DFT results

Within r2SCAN+SOC, holes in InAgTe2 (space group P-4m2, no. 115) (remark: The undoped crystal's own electrons and holes change the coefficient by 10 μV/K or more up to 10¹⁸ per cm³ at 300 K, up to 10¹⁹ at 600 K and up to 10²⁰ at 900 K, and the second set's often at heavier doping and lower temperature too. Those values, of which some even have their sign reversed, hang on the gap, and on giving electrons and holes the same relaxation time. r2SCAN usually makes a gap too narrow. HSE06 gives these bands a gap of 0.45 eV) is found to have a Seebeck coefficient at 900 K (doping 1e+18 per cm³) of -97 μV/K, a Seebeck coefficient at 900 K (doping 1e+19 per cm³) of 49 μV/K, a Seebeck coefficient at 900 K (doping 1e+20 per cm³) of 223 μV/K and a Seebeck coefficient at 900 K (doping 1e+21 per cm³) of 109 μV/K.
Holes in Na3GaH2P2O9 (space group C2/m, no. 12) was studied in r2SCAN+SOC (remark: The holes are so heavy that they may hop rather than move in bands, which the calculation assumes), where its Seebeck coefficient at 900 K (doping 1e+18 per cm³) equals 810 μV/K, its Seebeck coefficient at 900 K (doping 1e+19 per cm³) equals 612 μV/K, its Seebeck coefficient at 900 K (doping 1e+20 per cm³) equals 414 μV/K and its Seebeck coefficient at 900 K (doping 1e+21 per cm³) equals 219 μV/K.
Within r2SCAN+SOC, electrons in K2MgN4H8 (space group P21/c, no. 14) is found to have a Seebeck coefficient at 900 K (doping 1e+18 per cm³) of -539 μV/K, a Seebeck coefficient at 900 K (doping 1e+19 per cm³) of -342 μV/K and a Seebeck coefficient at 900 K (doping 1e+20 per cm³) of -159 μV/K.
Within HSE06+SOC, electrons in PdK3H5 (space group P4/mbm, no. 127) is found to have a Seebeck coefficient at 900 K (doping 1e+18 per cm³) of -744 μV/K, a Seebeck coefficient at 900 K (doping 1e+19 per cm³) of -546 μV/K, a Seebeck coefficient at 900 K (doping 1e+20 per cm³) of -351 μV/K and a Seebeck coefficient at 900 K (doping 1e+21 per cm³) of -169 μV/K.
Within r2SCAN+SOC, electrons in WO3 (space group Im-3, no. 204) (remark: The undoped crystal's own electrons and holes change the coefficient by 10 μV/K or more up to 10¹⁸ per cm³ at 900 K, and the second set's often at heavier doping and lower temperature too. Those values hang on the gap, and on giving electrons and holes the same relaxation time. r2SCAN usually makes a gap too narrow. HSE06 gives these bands a gap of 1.89 eV) is found to have a Seebeck coefficient at 900 K (doping 1e+18 per cm³) of -607 μV/K, a Seebeck coefficient at 900 K (doping 1e+19 per cm³) of -458 μV/K, a Seebeck coefficient at 900 K (doping 1e+20 per cm³) of -273 μV/K and a Seebeck coefficient at 900 K (doping 1e+21 per cm³) of -110 μV/K.
Holes in C14H24Ag2F4O4S4 (space group P-1, no. 2) was studied in r2SCAN+SOC, where its Seebeck coefficient at 900 K (doping 1e+18 per cm³) equals 738 μV/K, its Seebeck coefficient at 900 K (doping 1e+19 per cm³) equals 540 μV/K, its Seebeck coefficient at 900 K (doping 1e+20 per cm³) equals 341 μV/K and its Seebeck coefficient at 900 K (doping 1e+21 per cm³) equals 140 μV/K.
Electrons in AuLaO (space group P4/nmm, no. 129) was studied in HSE06+SOC, where its Seebeck coefficient at 900 K (doping 1e+18 per cm³) equals -151 μV/K, its Seebeck coefficient at 900 K (doping 1e+19 per cm³) equals -194 μV/K, its Seebeck coefficient at 900 K (doping 1e+20 per cm³) equals -203 μV/K and its Seebeck coefficient at 900 K (doping 1e+21 per cm³) equals -45 μV/K.
Electrons in PtZnY2O6 (space group P21/c, no. 14) was studied in HSE06+SOC, where its Seebeck coefficient at 900 K (doping 1e+18 per cm³) equals -763 μV/K, its Seebeck coefficient at 900 K (doping 1e+19 per cm³) equals -564 μV/K, its Seebeck coefficient at 900 K (doping 1e+20 per cm³) equals -367 μV/K and its Seebeck coefficient at 900 K (doping 1e+21 per cm³) equals -178 μV/K.
Holes in Ag2PdSnF8 (space group P-1) was studied in HSE06+SOC (remark: The holes are so heavy that they may hop rather than move in bands, which the calculation assumes), where its Seebeck coefficient at 900 K (doping 1e+18 per cm³) equals 824 μV/K, its Seebeck coefficient at 900 K (doping 1e+19 per cm³) equals 625 μV/K, its Seebeck coefficient at 900 K (doping 1e+20 per cm³) equals 427 μV/K and its Seebeck coefficient at 900 K (doping 1e+21 per cm³) equals 224 μV/K.
Electrons in CuBiLa2S5 (space group Pnma, no. 62) was studied in r2SCAN+SOC (remark: The undoped crystal's own electrons and holes change the coefficient by 10 μV/K or more up to 10¹⁸ per cm³ at 900 K, and the second set's often at heavier doping and lower temperature too. Those values hang on the gap, and on giving electrons and holes the same relaxation time. r2SCAN usually makes a gap too narrow. HSE06 gives these bands a gap of 1.56 eV), where its Seebeck coefficient at 900 K (doping 1e+18 per cm³) equals -620 μV/K, its Seebeck coefficient at 900 K (doping 1e+19 per cm³) equals -501 μV/K, its Seebeck coefficient at 900 K (doping 1e+20 per cm³) equals -304 μV/K and its Seebeck coefficient at 900 K (doping 1e+21 per cm³) equals -113 μV/K.
Within HSE06+SOC, holes in InMgF3 (space group C2/m, no. 12) is found to have a Seebeck coefficient at 900 K (doping 1e+18 per cm³) of 766 μV/K, a Seebeck coefficient at 900 K (doping 1e+19 per cm³) of 568 μV/K, a Seebeck coefficient at 900 K (doping 1e+20 per cm³) of 370 μV/K and a Seebeck coefficient at 900 K (doping 1e+21 per cm³) of 175 μV/K.
Within HSE06+SOC, electrons in C4H12F2Ga2N2O8P2 (space group P-1) is found to have a Seebeck coefficient at 900 K (doping 1e+18 per cm³) of -595 μV/K, a Seebeck coefficient at 900 K (doping 1e+19 per cm³) of -398 μV/K, a Seebeck coefficient at 900 K (doping 1e+20 per cm³) of -208 μV/K and a Seebeck coefficient at 900 K (doping 1e+21 per cm³) of -59 μV/K.
Within HSE06+SOC, electrons in Li2TaO3 (space group C2/m) is found to have a Seebeck coefficient at 900 K (doping 1e+18 per cm³) of -751 μV/K, a Seebeck coefficient at 900 K (doping 1e+19 per cm³) of -559 μV/K, a Seebeck coefficient at 900 K (doping 1e+20 per cm³) of -361 μV/K and a Seebeck coefficient at 900 K (doping 1e+21 per cm³) of -166 μV/K.
Within r2SCAN+SOC, holes in SrLaTa2O3N3 (space group P1) is found to have a Seebeck coefficient at 900 K (doping 1e+18 per cm³) of 733 μV/K, a Seebeck coefficient at 900 K (doping 1e+19 per cm³) of 543 μV/K, a Seebeck coefficient at 900 K (doping 1e+20 per cm³) of 345 μV/K and a Seebeck coefficient at 900 K (doping 1e+21 per cm³) of 146 μV/K.
Holes in AuAgP3 (space group C2/m, no. 12) was studied in r2SCAN+SOC (remark: The undoped crystal's own electrons and holes change the coefficient by 10 μV/K or more up to 10¹⁸ per cm³ at 300 K, up to 10¹⁹ at 600 K and up to 10²⁰ at 900 K, and the second set's often at heavier doping and lower temperature too. Those values, of which some even have their sign reversed, hang on the gap, and on giving electrons and holes the same relaxation time. r2SCAN usually makes a gap too narrow. HSE06 gives these bands a gap of 0.56 eV), where its Seebeck coefficient at 900 K (doping 1e+18 per cm³) equals -75 μV/K, its Seebeck coefficient at 900 K (doping 1e+19 per cm³) equals 14 μV/K, its Seebeck coefficient at 900 K (doping 1e+20 per cm³) equals 174 μV/K and its Seebeck coefficient at 900 K (doping 1e+21 per cm³) equals 85 μV/K.
Holes in chalcopyrite ZnGeSb2 (space group I-42d) was studied in HSE06+SOC, where its Seebeck coefficient at 900 K (doping 1e+18 per cm³) equals -20 μV/K, its Seebeck coefficient at 900 K (doping 1e+19 per cm³) equals 295 μV/K and its Seebeck coefficient at 900 K (doping 1e+20 per cm³) equals 171 μV/K.
Electrons in Al2ZnSeS3 (space group P1, no. 1) was studied in HSE06+SOC, where its Seebeck coefficient at 900 K (doping 1e+18 per cm³) equals -600 μV/K, its Seebeck coefficient at 900 K (doping 1e+19 per cm³) equals -404 μV/K, its Seebeck coefficient at 900 K (doping 1e+20 per cm³) equals -229 μV/K and its Seebeck coefficient at 900 K (doping 1e+21 per cm³) equals -96 μV/K.
Electrons in ThTe3 (space group P21/m) was studied in r2SCAN+SOC (remark: The undoped crystal's own electrons and holes change the coefficient by 10 μV/K or more up to 10¹⁸ per cm³ at 600 K and up to 10¹⁹ at 900 K, and the second set's often at heavier doping and lower temperature too. Those values hang on the gap, and on giving electrons and holes the same relaxation time. r2SCAN usually makes a gap too narrow. HSE06 gives these bands a gap of 0.76 eV), where its Seebeck coefficient at 900 K (doping 1e+18 per cm³) equals -331 μV/K, its Seebeck coefficient at 900 K (doping 1e+19 per cm³) equals -372 μV/K, its Seebeck coefficient at 900 K (doping 1e+20 per cm³) equals -290 μV/K and its Seebeck coefficient at 900 K (doping 1e+21 per cm³) equals -110 μV/K.
Electrons in ZnMgSe2 (space group Cm, no. 8) was studied in r2SCAN+SOC, where its Seebeck coefficient at 900 K (doping 1e+18 per cm³) equals -419 μV/K, its Seebeck coefficient at 900 K (doping 1e+19 per cm³) equals -228 μV/K and its Seebeck coefficient at 900 K (doping 1e+20 per cm³) equals -82 μV/K.
Holes in Cd2HgS3 (space group Cc, no. 9) was studied in r2SCAN+SOC (remark: The undoped crystal's own electrons and holes change the coefficient by 10 μV/K or more up to 10¹⁸ per cm³ at 900 K, and the second set's often at heavier doping and lower temperature too. Those values hang on the gap, and on giving electrons and holes the same relaxation time. r2SCAN usually makes a gap too narrow. HSE06 gives these bands a gap of 1.51 eV), where its Seebeck coefficient at 900 K (doping 1e+18 per cm³) equals 618 μV/K, its Seebeck coefficient at 900 K (doping 1e+19 per cm³) equals 530 μV/K, its Seebeck coefficient at 900 K (doping 1e+20 per cm³) equals 334 μV/K and its Seebeck coefficient at 900 K (doping 1e+21 per cm³) equals 149 μV/K.
Within HSE06+SOC, holes in BeCdSe2 (space group Cm, no. 8) is found to have a Seebeck coefficient at 900 K (doping 1e+18 per cm³) of 633 μV/K, a Seebeck coefficient at 900 K (doping 1e+19 per cm³) of 436 μV/K, a Seebeck coefficient at 900 K (doping 1e+20 per cm³) of 248 μV/K and a Seebeck coefficient at 900 K (doping 1e+21 per cm³) of 100 μV/K.
Within HSE06+SOC, holes in AlYCaO4 (space group I4mm, no. 107) is found to have a Seebeck coefficient at 900 K (doping 1e+18 per cm³) of 752 μV/K, a Seebeck coefficient at 900 K (doping 1e+19 per cm³) of 554 μV/K, a Seebeck coefficient at 900 K (doping 1e+20 per cm³) of 359 μV/K and a Seebeck coefficient at 900 K (doping 1e+21 per cm³) of 187 μV/K.
Within r2SCAN+SOC, electrons in Cu3PSe4 (space group I-42m, no. 121) (remark: The undoped crystal's own electrons and holes change the coefficient by 10 μV/K or more up to 10¹⁸ per cm³ at 300 K, up to 10¹⁹ at 600 K and up to 10²⁰ at 900 K, and the second set's often at heavier doping and lower temperature too. Those values hang on the gap, and on giving electrons and holes the same relaxation time. r2SCAN usually makes a gap too narrow. HSE06 gives these bands a gap of 0.89 eV) is found to have a Seebeck coefficient at 900 K (doping 1e+18 per cm³) of -7 μV/K, a Seebeck coefficient at 900 K (doping 1e+19 per cm³) of -43 μV/K, a Seebeck coefficient at 900 K (doping 1e+20 per cm³) of -177 μV/K and a Seebeck coefficient at 900 K (doping 1e+21 per cm³) of -102 μV/K.
Holes in TiHfS6 (space group Pm, no. 6) was studied in r2SCAN+SOC (remark: The undoped crystal's own electrons and holes change the coefficient by 10 μV/K or more up to 10¹⁹ per cm³ at 900 K, and the second set's often at heavier doping and lower temperature too. Those values hang on the gap, and on giving electrons and holes the same relaxation time. r2SCAN usually makes a gap too narrow. HSE06 gives these bands a gap of 1.46 eV), where its Seebeck coefficient at 900 K (doping 1e+18 per cm³) equals 233 μV/K, its Seebeck coefficient at 900 K (doping 1e+19 per cm³) equals 505 μV/K, its Seebeck coefficient at 900 K (doping 1e+20 per cm³) equals 335 μV/K and its Seebeck coefficient at 900 K (doping 1e+21 per cm³) equals 157 μV/K.